When stannite Cu2HgSiTe4 (I-42m) (+0.8% uniaxial strain along [100]) is calculated with PET-OMat-S (machine-learned potential), the energy difference ΔE with respect to the unstrained lattice is 0.215 meV atom⁻¹ and the uniaxial stress (+ tensile, − compressive) is 0.288 GPa.
When ordered Si0.4375Ge0.5625 (P3m1, No. 156) (+2.4% uniaxial strain along [0001]) is calculated with WC, the energy difference ΔE with respect to the unstrained lattice is 6.592 meV atom⁻¹ and the uniaxial stress (+ tensile, − compressive) is 4.061 GPa.
We ran r²SCAN on In4Al3P6Sb (Cm) (+1.5% shear strain between [001] and [010]) and found that its energy difference ΔE with respect to the unstrained lattice is 0.799 meV atom⁻¹ and its shear stress τ is 0.698 GPa.
We ran r²SCAN on Ga5PAsSb3 (R3m) (+0.8% biaxial strain in the (10-10) plane) and found that its energy difference ΔE with respect to the unstrained lattice is 1.186 meV atom⁻¹ and its half-trace of the in-plane stress tensor (compression negative) is 0.938 GPa.
When PbSe2Sn (P4/mmm, No. 123) (+1.6% biaxial strain in the (001) plane) is calculated with sX-LDA, the energy difference ΔE with respect to the unstrained lattice is 6.374 meV atom⁻¹ and the half-trace of the in-plane stress tensor (compression negative) is 2.314 GPa.
When ordered Sn0.5Ge0.4Si0.1 (Imm2, No. 44) (+2.25% shear strain between [001] and [100]) is calculated with HSE06, the energy difference ΔE with respect to the unstrained lattice is 2.020 meV atom⁻¹ and the shear stress τ is 1.008 GPa.
When BiInO2 (P63/mmc, No. 194) (-2.4% biaxial strain in the (11-20) plane) is calculated with r2SCAN+SOC (remark: doubtful), the energy difference ΔE with respect to the unstrained lattice is 13.79 meV atom⁻¹.
When BaCl3S3Sr2Tl3 (Cm, No. 8) (+2% biaxial strain in the (001) plane, other dimensions held) is calculated with r²SCAN, the energy difference ΔE with respect to the unstrained lattice is 4.536 meV atom⁻¹ and the half-trace of the in-plane stress tensor (compression negative) is 1.082 GPa.
When InSn (P4/mmm, No. 123) (+1% uniaxial strain along [100]) is calculated with optPBE-vdW (remark: doubtful: the k-mesh, or the interpolation on it, may be too coarse), the energy difference ΔE with respect to the unstrained lattice is 0.595 meV atom⁻¹ and the uniaxial stress (+ tensile, − compressive) is 0.530 GPa.
When wurtzite magnesium selenide (P63mc, No. 186) (-0.75% biaxial strain in the (11-20) plane) is calculated with GGA-PBEsol, the energy difference ΔE with respect to the unstrained lattice is 0.549 meV atom⁻¹ and the half-trace of the in-plane stress tensor (compression negative) is -0.442 GPa.
We ran optPBE-vdW on Se2Te (R-3m, No. 166) (+1% uniaxial strain along [1-100]) and found that its energy difference ΔE with respect to the unstrained lattice is 0.509 meV atom⁻¹ and its uniaxial stress (+ tensile, − compressive) is 0.581 GPa.
When Sc4Se3SCl4 (Fmm2) (-2% biaxial strain in the (001) plane) is calculated with r2SCAN+D3(BJ), the energy difference ΔE with respect to the unstrained lattice is 8.486 meV atom⁻¹ and the half-trace of the in-plane stress tensor (compression negative) is -2.906 GPa.